Computed values

1. ZrSrO₂Te (P4/mmm): GGA-PBEsol energy of formation -2.25 eV per atom
2. Cd₃SnSe₂Te₂ (P4mm): rev-vdW-DF2 energy of formation -0.38 eV per atom
3. lanthanum silver oxysulfide (LaAgOS) (P3m1): GGA-PBE energy of formation -1.73 eV per atom
4. cubic tantalum carbide: WC energy of formation -0.69 eV per atom [experiment: formation enthalpy -35 kcal/mol (298 K)]